VMgB₃O₇ in Cmme, orthorhombic | PBE+U | net moment 0.00 μB/atom
Ta3Nb3C4 in P3m1 | MACE-MPA-0 (machine-learned potential) | lowest optical phonon at the zone centre (negative if imaginary) 10.42 cm⁻¹
SnGeSi₄O₁₂ in C2, monoclinic, -1.6% biaxial strain parallel to (001) | rigid-ion Morse (force field) | volume 13.7 Å³/atom
NbSiC₂ in P3m1, trigonal | SevenNet-l3i5 (machine-learned potential) | bulk modulus 192 GPa
ZnSiO₃ in Ibam, orthorhombic, -0.75% uniaxial deformation along [100] | DFT-r2SCAN | mean electron mass 0.47 m_e
W2C in P-31m, -0.75% biaxial strain in the (0001) plane | DFT-PBEsol | volume 12.3 Å³/atom
ZnO in F-43m | DFT-PBE | lattice constant a 4.619 Å | density 5.486 g/cm³ | mean distance to the nearest neighbour 2.000 Å | shortest distance from O to its first shell of neighbours 2.000 Å | longest distance from O to its first shell of neighbours 2.000 Å; vs observed: a = 4.47 Å (zinc-blende); ZnO (zincite, P63mc): density 5.675 g/cm³ (298 K, theoretical, from X-ray diffraction)
Sn2SSe, sheet, -1.2% uniaxial strain along a shortest lattice vector | SCAN | energy relative to the unstrained cell 0.894 meV/atom | uniaxial stress, positive in tension -0.541 N/m
ZnMgO₂ in Pm, monoclinic, +1% biaxial strain parallel to (001) | PET-OMat-S (machine-learned potential) | energy relative to the unstrained cell 2.023 meV/atom | mean in-plane stress, positive in tension 3.232 GPa
ZrHfSrBaO₆ in P4₂/mmc, tetragonal | SevenNet-0+D3(BJ) (machine-learned potential) | energy of formation -3.42 eV/atom
NiPd₂Co₂ in R3m, rhombohedral | EAM (force field) | lowest optical phonon at the zone centre (negative if imaginary) 63.14 cm⁻¹
ZnPbCl6, sheet | DFT-r2SCAN (remark: doubtful) | hole mass (harmonic mean over directions) 2.868 m_e
NbTaN₂ in P-6m2, hexagonal, under biaxial strain of +3% in the (0001) plane, other dimensions fixed | DFT-PBEsol | density of states within about 0.2 eV of the Fermi level 0.220 states/eV per atom | mean Fermi velocity 4.641 10⁵ m/s | energy relative to the unstrained cell 47.42 meV/atom | mean in-plane stress, positive in tension 22.79 GPa
ReMo₃S₄Se₄ in Pm, monoclinic | r2SCAN+D3(BJ) | volume 19.1 Å³/atom
Al₆N₅P in P3m1, trigonal, -2% biaxial strain parallel to (0001) | DFT-PBEsol | strain normal to the (0001) plane 1.622 %
elpasolite Cs2LiYCl6 in Fm-3m | DFT-PBEsol (remark: without LO-TO splitting) | top optical phonon 281 cm-1